First-principles data

VMnIrNi [Pmmm] by optB86b-vdW (remark: doubtful: it includes the strain energy of another functional's geometry) -> formation enthalpy -0.31 eV per atom
Cs₂ThBrCl₄I [I4mm] by DFT-PBEsol -> reciprocal of the direction-averaged inverse hole effective mass 1.202 mₑ, frequency of the highest optical mode at Γ in the computed cell 285.2 cm⁻¹
TaNbTi₂C₃ [R3m] by PET-MAD-S 1.6 (machine-learned potential) -> formation enthalpy -0.83 eV per atom
Sr₂AuSb [Fm3̄m] by PET-MAD-S 1.6 (machine-learned potential) -> volume 30.5 A^3/atom
Na₂Mg₂AsSb [P4mm] by DFT-PBEsol -> lowest ω_opt(Γ) (< 0 if imaginary) 78.39 cm⁻¹
ZrPtZn [P6̄2m] by SevenNet-0 (machine-learned potential) -> elastic stiffness constant C44 23.08 GPa, Poisson's ratio (Voigt–Reuss–Hill average) 0.447, longitudinal wave velocity of the polycrystalline aggregate 3.795 km s⁻¹, shear sound speed (polycrystalline) 1.174 km s⁻¹, Debye temperature ΘD from the average sound velocity 152.7 K
hexagonal molybdenum monophosphide by vdW-DF-C09 -> lowest ω_opt(Γ) (< 0 if imaginary) 410.5 cm⁻¹
W₂CuNi [Pmm2] by DFT-r2SCAN -> ρ 15.18 g/cc, avg. NN distance rNN 2.603 Å, a-axis length 2.649 Å, b 4.312 Å, c 4.693 Å, average distance from the Cu site to its 12 nearest neighbors 2.659 Å
Cu₂In₂Sn [P3̄m1], fixed Rh₂In₂Sn cell by DFT-r2SCAN -> ρλ along the c-axis 10.78 10⁻¹⁶ Ω m²
Au₃Ag [P6̄m2] by DFT-HSE06 -> calculated E_gap 0.00 eV
sinoite (disilicon dinitride oxide), -1.5% strain along [001], no Poisson relaxation by PBEsol+D3 -> calculated E_gap 5.33 eV
copper(I) chromite [Cmcm], +1.5% uniaxial deformation along [100] by B3PW91 -> magnetic moment 0.00 Bohr magnetons per atom